Calculated properties

Calculations on an isolated neutral Mg–Se atom pair (lowest electronic state found, head-on collision, by centre-of-mass energy) with scalar-relativistic LDA (remark: not checked against measurements) yield an internuclear separation at closest approach for E = 1 eV of 1.713 Å, an internuclear separation at closest approach for E = 3 eV of 1.629 Å, an internuclear separation at closest approach for E = 10 eV of 1.446 Å, an internuclear separation at closest approach for E = 30 eV of 1.195 Å, an internuclear separation at closest approach for E = 100 eV of 0.905 Å and an internuclear separation at closest approach for E = 300 eV of 0.686 Å.
Calculations on an isolated neutral Sn–Re atom pair (lowest electronic state found, head-on collision, by centre-of-mass energy) with scalar-relativistic PBE0 (remark: not checked against measurements; lacks spin-orbit coupling, which matters here) yield an internuclear separation at closest approach for E = 1 eV of 2.022 Å, an internuclear separation at closest approach for E = 3 eV of 1.935 Å, an internuclear separation at closest approach for E = 10 eV of 1.763 Å, an internuclear separation at closest approach for E = 30 eV of 1.535 Å and an internuclear separation at closest approach for E = 100 eV of 1.246 Å.
Calculations on an isolated pair of neutral Li and Pb atoms (lowest electronic state found, head-on collision, by centre-of-mass energy) with scalar-relativistic CCSD(T) (remark: not checked against measurements; lacks spin-orbit coupling, which matters here) yield an internuclear separation at closest approach for E = 1 eV of 1.826 Å, an internuclear separation at closest approach for E = 3 eV of 1.661 Å, an internuclear separation at closest approach for E = 10 eV of 1.373 Å, an internuclear separation at closest approach for E = 30 eV of 1.083 Å and an internuclear separation at closest approach for E = 100 eV of 0.800 Å.
Calculations on an isolated pair of neutral Ni and Pb atoms (lowest electronic state found, head-on collision, by centre-of-mass energy) with scalar-relativistic MP2 (remark: not checked against measurements; lacks spin-orbit coupling, which matters here; far from CCSD(T), as second order isn't enough) yield an internuclear separation at closest approach for E = 1 eV of 1.752 Å, an internuclear separation at closest approach for E = 3 eV of 1.698 Å and an internuclear separation at closest approach for E = 10 eV of 1.575 Å.
With scalar-relativistic r2SCAN, we obtain for an isolated neutral Cl–Os atom pair (lowest electronic state found, head-on collision, by centre-of-mass energy) (remark: not checked against measurements) an internuclear separation at closest approach for E = 300 eV of 0.829 Å, an internuclear separation at closest approach for E = 1000 eV of 0.595 Å and an internuclear separation at closest approach for E = 3000 eV of 0.421 Å.
With scalar-relativistic r2SCAN, we obtain for an isolated pair of neutral Zn and Pb atoms (lowest electronic state found, head-on collision, by centre-of-mass energy) (remark: not checked against measurements; lacks spin-orbit coupling, which matters here) an internuclear separation at closest approach for E = 1 eV of 2.058 Å, an internuclear separation at closest approach for E = 3 eV of 1.905 Å, an internuclear separation at closest approach for E = 10 eV of 1.671 Å, an internuclear separation at closest approach for E = 30 eV of 1.428 Å and an internuclear separation at closest approach for E = 100 eV of 1.159 Å.
Calculations on an isolated pair of neutral N and K atoms (lowest electronic state found, head-on collision, by centre-of-mass energy) with scalar-relativistic PBE0 (remark: not checked against measurements) yield an internuclear separation at closest approach for E = 1 eV of 1.735 Å, an internuclear separation at closest approach for E = 3 eV of 1.497 Å, an internuclear separation at closest approach for E = 10 eV of 1.176 Å, an internuclear separation at closest approach for E = 30 eV of 0.956 Å, an internuclear separation at closest approach for E = 100 eV of 0.741 Å and an internuclear separation at closest approach for E = 300 eV of 0.541 Å.
With scalar-relativistic MP2, we obtain for an isolated neutral Nb–Pt atom pair (lowest electronic state found, head-on collision, by centre-of-mass energy) (remark: not checked against measurements; lacks spin-orbit coupling, which matters here; far from CCSD(T), as second order isn't enough) an internuclear separation at closest approach for E = 1 eV of 1.697 Å, an internuclear separation at closest approach for E = 3 eV of 1.658 Å and an internuclear separation at closest approach for E = 10 eV of 1.557 Å.